First-principles data

Formula  Space group  Case  Functional  Remark  Result  measured
LiNbO3-type MgTiO3  -  -  r²SCAN  -  static dielectric constant ε0 21.9  MgTiO3 (R-3): static permittivity = 17 (ceramic, at 1 MHz)
Zn3CdGa2P2N8  P1  -  PBEsol  -  directional harmonic mean hole mass ⟨1/mh*⟩⁻¹ 1.046 mₑ; polycrystalline shear modulus in the Voigt-Reuss-Hill approximation 92.63 GPa; Hill Young's modulus EH 238.1 GPa; VRH Poisson's ratio 0.285; longitudinal acoustic velocity (polycrystalline average) 7.240 km/s  -
Pt3P2  No. 115  -  MACE-MPA-0 (machine-learned potential)  -  formation energy per atom -0.31 eV/atom  -
AlInTeS5  No. 1  -  PET-MAD-S 1.6 (machine-learned potential)  doubtful: this method may have relaxed the cell to another structure than the given one  atomic volume 27.5 Å³/atom  -
HfTaAl2  No. 123  -  PBEsol  without LO-TO splitting  highest-frequency Γ mode without LO–TO splitting 318 cm-1  -
Y2Si3Al3  Pmmm  on the lattice of Y2Ga3Al3  HSE12s  -  computed band gap Eg 0.00 eV  -
MgHgS2  P3m1  -  HSE06  without LO-TO splitting  highest-frequency Γ mode without LO–TO splitting 360 cm-1  -
fergusonite LuNbO4  No. 15  [100] axis strained uniaxially by +0.8%  r²SCAN  -  lowest optical phonon frequency at Γ (imaginary shown as negative) 113.3 cm-1; ⟨ε∞⟩ 4.610; static refractive index n(0) averaged over directions 2.147  -